Simulation summary

We ran DFT-PBEsol on a (0001)-oriented Li$_{3}$As surface in #194 (11.7 Å film) and found that its VBM depth below vacuum is 2.96 eV.

We ran DFT-HSE06 on an atomically thin sheet of BeTlSbCl$_{6}$ in #143 (1 layer) (remark: doubtful) and found that its VBM depth below vacuum is 5.54 eV.

When a sheet of ScGeBiTe4 in R3m (1 layer) is calculated with DFT (LDA) (remark: doubtful), the VBM depth below vacuum is 5.82 eV.

When the (001) surface of TlFeBr4 in Pnna (10.1 Å film) is calculated with DFT-PBEsol (remark: not the ground state), the VBM depth below vacuum is 6.47 eV.

We ran DFT-PBEsol on a (11$\bar{2}$0)-oriented Hg$_{2}$Zn$_{3}$Se$_{3}$Te$_{2}$ surface in #160 (6.3 Å film) and found that its VBM depth below vacuum is 5.33 eV.

We ran DFT-HSE06 on a slab cut parallel to the (001) plane of CaCrO$_{3}$ (about 8 Å thick, with Se for the outermost O) and found that its VBM depth below vacuum is 6.15 eV.

When a (11$\bar{2}$0)-oriented Al$_{2}$BP$_{2}$As surface in #156 (9.2 Å film) is calculated with TPSS, the VBM depth below vacuum is 5.14 eV.

When a (110)-oriented VN surface in #109 (6.6 Å film) is calculated with r2SCAN+rVV10, the VBM depth below vacuum is 3.26 eV.